First-principles data

Formula & System & Functional & Remark & Result \\
\hline
the aqueous cleavage of the Si-Si bond of SiH2(SiH3)-SiH3 (a cluster model of silicon) by F⁻ & 3 further explicit waters, etchant at 1 mol/L, associative path & ωB97M-V/SMD//B3LYP-D4 & this method missed its lab check; rough, as its top isn't a saddle & Gibbs energy barrier at 25 °C (largest rise from the reactants or any minimum reached first) 98.0 kJ/mol; log10 of the Eyring rate per bond in s⁻¹ (25 °C, 1 mol/L of etchant) -4.4; log10 of the second-order Eyring rate constant per bond in L mol⁻¹ s⁻¹ (25 °C, dilute limit) -4.4 \\
Ge–Si oxidation by HO$_2$⁻(aq) in SiGe modeled as the GeH(SiH$_3$)$_2$-SiH$_3$ cluster & 1 M etchant, 3 extra explicit solvent waters, competing path to the lowest found, oxidation in multiple steps & ωB97M-V/SMD//B3LYP-D4 & this method missed its lab check; ωB97M-V's barriers for Ge and SiGe are far above those from measured etch rates & Gibbs energy barrier at 25 °C (largest rise from the reactants or any minimum reached first) 45.8 kJ/mol \\
H$_3$PO$_4$-induced splitting of Si(NH$_2$)$_3$-NHBH$_2$ (SiBN model cluster) at its Si–N bond under aqueous conditions & plus 3 explicit H2O, etchant conc. 1 M, proceeding associatively on a path other than the lowest found & PBE0-D3(BJ)/SMD//B3LYP-D4 & this method missed its lab check; ωB97M-V's Si-N barriers are far below those from measured etch rates & Gibbs energy barrier at 25 °C (largest rise from the reactants or any minimum reached first) 108.5 kJ/mol \\
HF-mediated Si–N bond breaking with H₃O⁺ participation in the Si(NH₂)₃-NHSi(OH)₃ cluster model of SiN_x in aqueous media & 3 additional explicit water molecules, 1 M preassociated etchant, associative pathway & ωB97M-V/C-PCM//B3LYP-D4 & this method missed its lab check; probably overstates the barrier, as another protonated group would leave first; another path, with a much lower barrier, may be taken instead; ωB97M-V's Si-N barriers are far below those from measured etch rates & Gibbs energy barrier at 25 °C (largest rise from the reactants or any minimum reached first) 93.0 kJ/mol; log10 of the Eyring rate per bond in s⁻¹ (25 °C, 1 mol/L of preassociated etchant) -3.5 \\
aqueous oxidation of the Si-Si bond of Si(SiH3)(PH2)(OH)-SiH3 (a cluster model of silicon with phosphorus) by HO2⁻ & 3 additional explicit water molecules, 1 M etchant, stepwise oxidation & PBE0-D3(BJ)/SMD//B3LYP-D4 & this method missed its lab check & Gibbs energy barrier at 25 °C (largest rise from the reactants or any minimum reached first) 43.8 kJ/mol; log10 of the Eyring rate per bond in s⁻¹ (25 °C, 1 mol/L of etchant) 5.1 \\
aqueous Si-N scission with HF$_2$⁻ as the etching species (Si(NH$_2$)$_3$-N(CH$_3$)SiH$_3$ cluster for SiCN) & 3 added explicit waters, c(etchant) = 1 mol/L, along the associative path & ωB97M-V/C-PCM//B3LYP-D4 & this method missed its lab check; probably overstates the barrier, as another protonated group would leave first; ωB97M-V's Si-N barriers are far below those from measured etch rates & Gibbs energy barrier at 25 °C (largest rise from the reactants or any minimum reached first) 65.9 kJ/mol; log10 of the Eyring rate per bond in s⁻¹ (25 °C, 1 mol/L of etchant) 1.2 \\
aqueous cleavage of the Si-O bond of Si(OH)-O at a corner of the cage Si4O6, whose other corners bear H (a cluster model of SiO2) by F⁻ & 3 added explicit waters, c(etchant) = 1 mol/L, along the associative path & LC-ωPBE-D3(BJ)/SMD//B3LYP-D4 & this method missed its lab check & Gibbs energy barrier at 25 °C (largest rise from the reactants or any minimum reached first) 39.9 kJ/mol; log10 of the Eyring rate per bond in s⁻¹ (25 °C, 1 mol/L of etchant) 5.8 \\
SiON wet-etch step in which HF and H$_3$O⁺ jointly cleave the Si-N bond of the model cluster Si(OSiH$_3$)$_2$(NH$_2$)-NHSiH$_3$ in water & explicit solvation by 3 extra waters, 1 molar etchant in preassociated form, associative channel & LC-ωPBE-D3(BJ)/SMD//B3LYP-D4 & this method missed its lab check; probably overstates the barrier, as another protonated group would leave first; another path, with a much lower barrier, may be taken instead; ωB97M-V's Si-N barriers are far below those from measured etch rates & Gibbs energy barrier at 25 °C (largest rise from the reactants or any minimum reached first) 36.6 kJ/mol; log10 of the Eyring rate per bond in s⁻¹ (25 °C, 1 mol/L of preassociated etchant) 6.4 \\
aqueous cleavage of the Si-Si bond of Si(OSiH3)3-SiH3 (a cluster model of silicon under its native oxide) by F⁻ & 3 added explicit waters, c(etchant) = 1 mol/L, along the associative path & PBE0-D3(BJ)/SMD//B3LYP-D4 & this method missed its lab check & Gibbs energy barrier at 25 °C (largest rise from the reactants or any minimum reached first) 74.7 kJ/mol; log10 of the Eyring rate per bond in s⁻¹ (25 °C, 1 mol/L of etchant) -0.3 \\
the aqueous cleavage of the Ge-Ge bond of GeH(GeH3)2-GeH3 (a cluster model of germanium) by F⁻ & 3 further explicit waters, etchant at 1 mol/L, direct path with no adduct & r2SCAN-D4/SMD//B3LYP-D4 & this method missed its lab check; ωB97M-V's barriers for Ge and SiGe are far above those from measured etch rates & Gibbs energy barrier at 25 °C (largest rise from the reactants or any minimum reached first) 149.6 kJ/mol; log10 of the Eyring rate per bond in s⁻¹ (25 °C, 1 mol/L of etchant) -13.4 \\
breaking of the Si–N bond by two molecules of aqueous HF in a Si(OH)$_3$-N(SiH$_3$)$_2$ cluster representing silicon nitride & associative mechanism, not the lowest pathway located, 3 additional explicit waters, preformed etchant complex at 1 mol/L & ωB97M-V/C-PCM//B3LYP-D4 & this method missed its lab check; ωB97M-V's Si-N barriers are far below those from measured etch rates & Gibbs energy barrier at 25 °C (largest rise from the reactants or any minimum reached first) 68.9 kJ/mol \\
Si-O bond breaking on silicon (modeled by the cluster SiH$_2$(SiH$_3$)-OH) by an aqueous H$_3$PO$_4$ etchant & 3 added explicit waters, c(etchant) = 1 mol/L, along the associative path & r2SCAN-D4/SMD//B3LYP-D4 & this method missed its lab check & Gibbs energy barrier at 25 °C (largest rise from the reactants or any minimum reached first) 49.6 kJ/mol; log10 of the Eyring rate per bond in s⁻¹ (25 °C, 1 mol/L of etchant) 4.1 \\
hydrolysis of a silicon nitride cage cluster (Si$_4$(NH)$_6$, Si(OH)-NH at the reacting corner, H at the others) at that corner's Si–N bond in water with assistance from H$_3$PO$_4$ & 3 added explicit waters, c(etchant) = 1 mol/L, along the associative path & ωB97M-V/C-PCM//B3LYP-D4 & this method missed its lab check; ωB97M-V's Si-N barriers are far below those from measured etch rates & Gibbs energy barrier at 25 °C (largest rise from the reactants or any minimum reached first) 52.6 kJ/mol; log10 of the Eyring rate per bond in s⁻¹ (25 °C, 1 mol/L of etchant) 3.6 \\
aqueous cleavage of the Si-Cl bond of Si(OSiH3)(OH)2-Cl (a cluster model of SiO2 with leftover Cl) by water & +3 explicit H2O, pure H2O, direct, no adduct & ωB97M-V/SMD//B3LYP-D4 & this method missed its lab check & Gibbs energy barrier at 25 °C (largest rise from the reactants or any minimum reached first) 39.6 kJ/mol; log10 of the Eyring rate per bond in s⁻¹ (25 °C, in pure water) 5.8 \\
the aqueous cleavage of the In-N bond of [In(OH)3-NH2]⁻ (a cluster model of InN in an alkali) by HF & 3 further explicit waters, etchant at 1 mol/L, a path on which the metal first binds the new group & DLPNO-CCSD(T)/CBS//B3LYP-D4 plus ωB97M-V/SMD solvation & this method missed its lab check; the metal has fewer neighbors than in many solids, so may react far more easily than its film; the metal may hold too few waters; ωB97M-V's barriers on metals are below measured ones & Gibbs energy barrier at 25 °C (largest rise from the reactants or any minimum reached first) 37.1 kJ/mol; log10 of the Eyring rate per bond in s⁻¹ (25 °C, 1 mol/L of etchant) 6.3 \\
Ge–Si bond cleavage in Ge(SiH$_3$)(OH)$_2$-SiH$_3$ (a cluster model of SiGe) by F⁻ in aqueous solution & with 3 extra explicit water molecules and 1 M etchant, via a direct route with no adduct, other than the lowest route identified & DLPNO-CCSD(T)/CBS//B3LYP-D4 plus ωB97M-V/SMD solvation & this method missed its lab check; ωB97M-V's barriers for Ge and SiGe are far above those from measured etch rates & Gibbs energy barrier at 25 °C (largest rise from the reactants or any minimum reached first) 133.4 kJ/mol \\
hydrolysis of a silicon nitride cage cluster (Si$_4$(NH)$_6$, SiF-NH at the reacting corner, H at the others) at that corner's Si–N bond in water with assistance from H$_3$PO$_4$ & plus 3 explicit H2O, etchant conc. 1 M, proceeding associatively on a path other than the lowest found & ωB97M-V/SMD//B3LYP-D4 & this method missed its lab check; ωB97M-V's Si-N barriers are far below those from measured etch rates & Gibbs energy barrier at 25 °C (largest rise from the reactants or any minimum reached first) 23.0 kJ/mol \\
H$_3$PO$_4$-induced B–O bond rupture in aqueous solution for the borosilicate glass model B(OH)F-OSi(OH)$_3$ & plus 3 explicit H2O, etchant conc. 1 M, proceeding associatively on a path other than the lowest found & ωB97M-V/C-PCM//B3LYP-D4 & this method missed its lab check & Gibbs energy barrier at 25 °C (largest rise from the reactants or any minimum reached first) 46.0 kJ/mol \\
Ge–H bond cleavage in GeF$_3$-H by F⁻ in aqueous solution & 3 extra explicit H2O, [etchant] = 1 M, second alternative to the lowest path found, associative & DLPNO-CCSD(T)/CBS//B3LYP-D4 plus ωB97M-V/SMD solvation & this method missed its lab check; rough, as a constrained structure stands in for a saddle; ωB97M-V's barriers for Ge and SiGe are far above those from measured etch rates & Gibbs energy barrier at 25 °C (largest rise from the reactants or any minimum reached first) 116.4 kJ/mol \\
wet-etch step in which aqueous F⁻ breaks the Ge-H bond of the germanium model cluster GeH(GeH$_3$)$_2$-H & with 2 extra water molecules treated explicitly, 1 mol L⁻¹ etchant, direct pathway involving no adduct & ωB97M-V/C-PCM//B3LYP-D4 & this method missed its lab check; ωB97M-V's barriers for Ge and SiGe are far above those from measured etch rates & Gibbs energy barrier at 25 °C (largest rise from the reactants or any minimum reached first) 169.6 kJ/mol; log10 of the Eyring rate per bond in s⁻¹ (25 °C, 1 mol/L of etchant) -16.9 \\
HF$_2$⁻ attack on SiHF$_2$-H in water leading to Si–H cleavage & 3 added explicit waters, c(etchant) = 1 mol/L, along the associative path & PBE0-D3(BJ)/SMD//B3LYP-D4 & this method missed its lab check & Gibbs energy barrier at 25 °C (largest rise from the reactants or any minimum reached first) 37.7 kJ/mol; log10 of the Eyring rate per bond in s⁻¹ (25 °C, 1 mol/L of etchant) 6.2 \\
aqueous Si–F bond breaking by H2O with H$_3$PO$_4$ as promoter in Si(SiH$_3$)$_3$–F (cluster model for Si following halogen-based etching) & with 3 extra water molecules treated explicitly, 1 mol L⁻¹ etchant, direct pathway involving no adduct & r2SCAN-D4/SMD//B3LYP-D4 & this method missed its lab check & Gibbs energy barrier at 25 °C (largest rise from the reactants or any minimum reached first) 68.8 kJ/mol; log10 of the Eyring rate per bond in s⁻¹ (25 °C, 1 mol/L of etchant) 0.7 \\
reaction in which H$_2$O$_2$ oxidises the Ge–Ge bond of the germanium model fragment GeH(GeH$_3$)F-GeH$_3$ in an aqueous medium & with 3 extra explicit solvent waters and 1 molar etchant, an alternative (concerted oxidation) to the lowest-lying pathway found & LC-ωPBE-D3(BJ)/SMD//B3LYP-D4 & this method missed its lab check; ωB97M-V's barriers for Ge and SiGe are far above those from measured etch rates & Gibbs energy barrier at 25 °C (largest rise from the reactants or any minimum reached first) 158.1 kJ/mol \\
aqueous Hf-O scission with OH⁻ as the etching species (Hf(OH)$_3$-OHf(OH)$_3$ cluster for HfO$_2$) & 2 additional explicit water molecules, 1 M etchant, hydrolysis & r2SCAN-D4/SMD//B3LYP-D4 & this method missed its lab check; the metal has fewer neighbors than in many solids, so may react far more easily than its film; the metal may hold too few waters; ωB97M-V's barriers on metals are below measured ones; forms with a further bridge, which can be much lower, were left out & Gibbs energy barrier at 25 °C (largest rise from the reactants or any minimum reached first) 50.5 kJ/mol; log10 of the Eyring rate per bond in s⁻¹ (25 °C, 1 mol/L of etchant) 3.9 \\